Simulation summary

monoclinic RhScLi₂O₄ (P2/m); SevenNet-l3i5 (machine-learned potential); volume per atom 9.9 A^3/atom
AlMo₂C MAX phase; DFT-HSE06; volume per atom 13.0 A^3/atom